Simulation summary

## diamond cubic Si (Fd-3m), Rh on Si's site, net spin 0 μB at charge +1 and 1 μB at charge 0
HISS results
remark: such values missed their lab check
vertical photoluminescence energy for electron capture at charge +1: 0.54 eV
vertical excitation energy from the defect level to the CBM, initial charge state 0: 0.93 eV
vertical emission energy for radiative capture of a hole by the defect in charge state 0: 0.49 eV
vertical hole photoionization energy of the defect in charge state +1: 0.88 eV